First-principles data

Compound  Symmetry  Theory  Electron effective mass m* [m₀]
La3N2Cl3  Cmcm  r2SCAN+rVV10  1.10
Rb3B6O10Br  R3m  DFT-r2SCAN  0.48
Ti3CrLi4S8  Cm  DFT-r2SCAN  1.20
ScAgSrTe3  C2/m  r2SCAN+rVV10  0.49
CaTlSCl  R3m  r2SCAN+rVV10  1.20
Mo3YBa4O12  Immm  r2SCAN+U  2.40
Ba2ZnO2F2  I4/mmm  DFT-r2SCAN  0.48
MnSrBaTe3  Pnma  r2SCAN+rVV10  0.67
Na6W6O25Se2  C2  DFT-r2SCAN  11.00
BaEuH2Br2  P4mm  DFT-r2SCAN  0.55
ZnFe3O13P3  P21/m  r2SCAN+U  12.00
BaBeUN3  P21/m  DFT-r2SCAN  0.81
RbHCl2  R-3m  r2SCAN+rVV10  0.53
Au4KCsP2  I-4m2  r2SCAN+rVV10  0.22
C6H6N4NiS2  P212121  r2SCAN+rVV10  36.00
ZnHgTe2  Pna21  r2SCAN+rVV10  0.06
LiRb5O2Se  P4/mmm  r2SCAN+rVV10  0.45
IrRuBa2O6  R-3m  DFT-r2SCAN  7.10
VLi2PN4  I-4  DFT-r2SCAN  1.30
CrSrHO2  P4/mmm  DFT-r2SCAN  0.52
CoNaF6  R-3m  r2SCAN+U  24.00
TiLa2CaO6  R-3  DFT-r2SCAN  2.60
InPu2Br6  P-31m  r2SCAN+rVV10  40.00
IrRh2K3Se6  C2/m  DFT-r2SCAN  0.40
CH3Cl3Te  P21/c  r2SCAN+rVV10  1.30
Cs5AuBi2  R-3m  r2SCAN+rVV10  0.21
C4H2Cl2N2  P21/c  r2SCAN+rVV10  5.90
NaLuP2S6  P-1  DFT-r2SCAN  1.20
UNaI6  C2  r2SCAN+U  8.40
Ba8As4OF2  I4/mmm  r2SCAN+rVV10  0.59
W3TiTl2O12  C2  DFT-r2SCAN  3.70
Na3K2SiP3  Pnma  r2SCAN+rVV10  0.73